Computed values

Formula	Symmetry	Theory	Workfunction [eV]
(211) cubic PdAl₂ surface	Fm3̄m	DFT (r2SCAN)	4.2